atomic Cl adsorbed on Si-terminated MnP-type RhSi(011) (axes b < a < c) was studied in detailed balance with unit sticking on r²SCAN+rVV10//rev-vdW-DF2 (remark: the same calculation in rev-vdW-DF2 missed its lab check on binding energies), where its base-10 logarithm of the desorption rate constant in s⁻¹ at 200 °C equals -25.2, its base-10 logarithm of the desorption rate constant in s⁻¹ at 300 °C equals -18.3 and its base-10 logarithm of the desorption rate constant in s⁻¹ at 400 °C equals -13.5.

AlClI2 adsorbed on Al/Ni-terminated NiAl(110) was studied in detailed balance with unit sticking on r²SCAN+rVV10//rev-vdW-DF2 (remark: the same calculation in rev-vdW-DF2 missed its lab check on binding energies; a pose with a barely broken bond is lower; some starts fell apart, so it may be short-lived), where its base-10 logarithm of the desorption rate constant in s⁻¹ at 200 °C equals -4.4, its base-10 logarithm of the desorption rate constant in s⁻¹ at 300 °C equals -0.7 and its base-10 logarithm of the desorption rate constant in s⁻¹ at 400 °C equals 1.9.

Within detailed balance with unit sticking on optB88-vdW//rev-vdW-DF2, AlF on Al-terminated Al<sub>3</sub>Ta(110) (remark: the same calculation in rev-vdW-DF2 missed its lab check on binding energies) is found to have a base-10 logarithm of the desorption rate constant in s⁻¹ at 200 °C of 3.2, a base-10 logarithm of the desorption rate constant in s⁻¹ at 300 °C of 5.3 and a base-10 logarithm of the desorption rate constant in s⁻¹ at 400 °C of 6.7.

Within detailed balance with unit sticking on optB88-vdW//rev-vdW-DF2, cyclo[C(CHCH<sub>3</sub>)CHCHCHCH](ads) on Ir(211) (remark: the same calculation in rev-vdW-DF2 missed its lab check on binding energies) is found to have a base-10 logarithm of the desorption rate constant in s⁻¹ at 200 °C of -20.6, a base-10 logarithm of the desorption rate constant in s⁻¹ at 300 °C of -13.6 and a base-10 logarithm of the desorption rate constant in s⁻¹ at 400 °C of -8.8.